AM05 gives cubic RhNiCuSi (F-43m) a ΔH_f of -0.5 eV per atom.

PBEsol predicts that orthorhombic CaLiAuAl (Cmc21) has a ΔH_f of -0.5 eV per atom.